{"compound": "HF/GaN(101̄0)-(NH₂,H) with one NH₂ on every top Ga and one H on every top N", "system": "non-dissociative adsorption, θ = 1.01 nm⁻²", "method": "RPBE-D3//r²SCAN+rVV10", "remark": "not checked against measurements; at best metastable, as a reacted form is lower in r2SCAN+rVV10", "binding energy to the surface (negative if bound) [eV]": -0.55}
{"compound": "N2 adsorbed on W(110)", "method": "rev-vdW-DF2", "remark": "this method missed its lab check", "ΔE_ads (negative for stable adsorption) [eV]": -1.70, "formation energy with NH₃(g) and H₂(g) as reference states [eV]": -0.02}
{"compound": "ClF3 adsorbed on hydroxylated monoclinic HfO2(-111), with 2.3 terminal OH and 2.3 bridging OH per nm²", "system": "coverage 0.76 per nm², intact", "method": "rev-vdW-DF2//r²SCAN+rVV10", "remark": "not checked against measurements; partly dissociated, with a bond stretched by over 18%; at best metastable, as a reacted form is lower in r2SCAN+rVV10", "binding energy to the surface (negative if bound) [eV]": -1.88}
{"compound": "SiCl₄ on α-quartz SiO₂(0001) with a surface F density of 9.7 nm⁻²", "system": "non-dissociative adsorption, θ = 0.70 nm⁻²", "method": "HSE06-D3//r²SCAN+rVV10", "remark": "not checked against measurements", "binding energy to the surface (negative if bound) [eV]": -0.34}